DFT results

harmonic transition-state theory on rev-vdW-DF2 run on the reaction HCOOH* → CHOH* + O* on Ir(111) precovered with 1.9 (MeCp) per nm², 1.61 nm² cell (remark: this method missed its lab check on clean surfaces' barriers; any barrier to entering the layer is left out) finished: log10 γ (reaction probability per gas-phase collision with the surface, no blocking by the layer, 300 °C) = -5.8
DFT-r2SCAN run on amorphous indium gallium zinc oxide with an atomic ratio of In:Ga:Zn = 4:1:1, In atom (bonded to 5 O and 1 H; to 6 O without the defect; 1.89 Å from the defect) at an O vacancy with one H 4.1 Å away (charge -1; as H on metal; the missing O was bonded to 3 In and 1 Ga; the metals nearest to the vacant site are In at 1.6 Å, In at 1.7 Å, In at 2.5 Å, In at 3.3 Å and In at 3.4 Å) (remark: not checked against measurements; a learned potential made the glass; it may ionize in a larger cell; metals trap two of the electrons, and in HSE06 such forms are almost never as stable as charge +1; without the cell's charged background, about 0.2 eV higher per unit of positive charge; with the core hole its sign may differ) finished: initial-state ΔBE(In 1s) vs. the In mean in the defect-free film = -0.15 eV, initial-state In 1s core-level binding energy shift relative to the same atom in the defect-free structure = 0.07 eV